{"compound": "Y₂S₃", "space_group": "P3̄m1", "method": "r²SCAN", "calculated band gap [eV]": 2.2, "measured": "Y2S3 (monoclinic, P21/m): band gap 2.58 eV"}
{"compound": "Sr₂InBi₅", "space_group": "Cmmm", "method": "rVV10", "volume [Å³ per atom]": 33}